DFT results

elemental rhodium (Fm$\bar{3}$m), (111) cleavage through a layer of substitutional Ni on Rh sites, 4.0 Ni per nm² or 1 per 4 primitive cells of the plane, neutral cell, cut between atomic planes 2.19 Å apart, with Ni in the crystal before cleaving; r²SCAN (remark: r2SCAN probably overstates the clean faces' magnetism); Bader charge of Ni 0.30 e; shortest Ni-Rh distance 2.663 Å; magnetic moment of Ni 1.11 μB; expansion normal to the sheet -0.02 Å
surface reaction N$_2$O(ads) → N$_2$(ads) + O(ads) on Cp-covered Mo(110) (2.3 Cp nm⁻²), 1.75 nm² cell; harmonic transition-state theory on optB88-vdW//rev-vdW-DF2 (remark: the same calculation in rev-vdW-DF2 missed its lab check on clean surfaces' barriers); log10 of the backward rate constant in s⁻¹ (300 °C, per site at unit coverages) -12.8; log10 of the reaction probability per collision from the gas (300 °C, if the layer doesn't block it) 0.0
Ti$_2$AlC (P6$_3$/mmc), vacancy-assisted Zn migration, on Al's site, paired with a vacancy of Al; optB86b-vdW on r2SCAN geometries (remark: the same calculation in r2SCAN missed its lab check; diffusion in real samples may be far faster); activation energy of diffusion with equilibrium vacancies (against bulk Al) 3.75 eV
amorphous In-Zn oxide (In:Zn = 1:3), Zn atom (bonded to 4 O; 2.45 Å from the defect) at an O vacancy with one H 3.9 Å away (charge -1; as H on metal; the missing O was bonded to 1 In and 3 Zn; the metals nearest to the vacant site are Zn at 1.5 Å, Zn at 1.7 Å, Zn at 1.8 Å, Zn at 2.6 Å and Zn at 2.9 Å); LAK on r2SCAN geometries (remark: such values missed their lab check; a learned potential made the glass; metals trap two of the electrons, and in HSE06 such forms are almost never as stable as charge +1); quadrupole coupling C_Q of ⁶⁷Zn 10.6 MHz
polar orthorhombic HfO$_2$ (space group 29) with cation-site La at 6.25% and compensating O vacancies on 1.56% of the O sublattice, (111) film at -1% biaxial strain, one quasi-random Hf30La2O63 cell, uniform polarization reversal with the polar and spacer layers swapping roles; r2SCAN+rVV10 (remark: this method missed its lab check; real films switch at far lower fields); intrinsic coercive field from the path's steepest slope (forward) 11.4 MV/cm; intrinsic coercive field from the path's steepest slope (backward) 10.4 MV/cm
bilayer of a-Al$_2$O$_3$ on top of a-InGaZn$_4$O$_7$, O vacancy with 2 N in place of 2 O beside it (charge +3; spin moment 1 μB; 0.8 Å into the amorphous Al2O3 from the interface; nearest its centre are N at 0.2 Å, N at 1.3 Å and Al at 1.9 Å) in a stack; PBEsol on HSE06 geometries (remark: atoms' shifts narrowly missed their lab check; one small model of the interface; includes a wider rearrangement of the stack; atoms move off their sites); initial-state Al 2p binding-energy shift caused by the defect (one atom 1.9 Å from the defect's centre) 1.27 eV; initial-state Zn 2p binding-energy shift caused by the defect (one atom 2.0 Å from the defect's centre) 1.14 eV; initial-state Al 2p binding-energy shift caused by the defect (one atom 2.1 Å from the defect's centre) 0.61 eV; initial-state O 1s binding-energy shift caused by the defect (one atom 2.8 Å from the defect's centre) 0.96 eV; initial-state Al 2p binding-energy shift caused by the defect (one atom 2.9 Å from the defect's centre, the lower in value of 2 sorts there) 0.83 eV; initial-state Al 2p binding-energy shift caused by the defect (one atom 2.9 Å from the defect's centre, the higher in value of 2 sorts there) 1.05 eV
MgZnO2 (Pmc21) with Hf on 6.25% of the Zn sites (1.3×10²¹ cm⁻³), ordered alloy, periodic array of neutral dopants, at the undoped r2SCAN lattice, no spin-orbit coupling; r²SCAN (remark: not checked against measurements; the conduction band edge is ill-defined); shift on doping of the lowest level into which the conduction band edge splits -0.414 eV; spectral weight of the lowest level into which the conduction band edge splits 69 %; shift on doping of the second-lowest level into which the conduction band edge splits 1.008 eV; spectral weight of the second-lowest level into which the conduction band edge splits 26 %
adsorbate-free cubic-phase TaN(100) with structural distortion, Si atom (in SiH; bonded to H, and to N and 2 Ta of the surface) of reacted SiH3 (split into SiH (on N and Ta) and 2 × H (on Ta)), coverage 0.65 per nm²; PBEsol ΔSCF on r2SCAN+rVV10 geometries (remark: its lab check passed, but had no case like this; the thin slab distorts; the surface is metastable, as it has a lower form; the slab is probably too thin, so it may be 0.4 eV off; other products may be lower); core-level Si 2p3/2 binding energy (from the Fermi level, calibrated to one measured line) 99.71 eV
α-quartz germanium(IV) oxide, defect pair of Y on the Ge site and F on the O site, in its lowest form at each charge; DD-r2SCAN (remark: not checked against measurements); transition level above valence band (0/-2) 6.46 eV; pressure coefficient of the transition level's height above the valence band (0/-2) 12 meV/GPa; pressure coefficient of the transition level's depth below the conduction band (0/-2) 36 meV/GPa
single interstitial Ir atom in a-Sc$_2$O$_3$, charge +1, mean over cells' lowest sites; r²SCAN (remark: this method missed its lab check; a learned potential made the glass); distance from Ir to its nearest atom 2.00 Å
trinickel silicide (Pm$\bar{3}$m), vacancy-assisted Ir migration, on Ni's site, paired with a vacancy of Ni, rich limits set by the pure elements or spontaneous vacancies, ignoring other compounds; PBEsol on r2SCAN geometries (remark: the same calculation in r2SCAN missed its lab check; diffusion in real samples may be far faster); activation energy of diffusion with equilibrium vacancies (Ni-rich) 2.91 eV; activation energy of diffusion with equilibrium vacancies (Si-rich) 2.20 eV
zinc-blende BP (F-43m), interstitial Al, charge +2, 1 unpaired electron, no free-carrier scattering, 1e20 defects/cm³, 300 K, relaxation-time approximation; r2SCAN + T-matrix and Boltzmann transport (remark: this method missed its lab check on dopants that give free carriers; leaves out scattering by the defect's spin or reorientation; the force constants are rough; sensitive to a small gap between the defect's levels); phonon frequency (below which 50% of the heat is carried) 3.6 THz; phonon mean free path (below which 50% of the heat is carried) 950 nm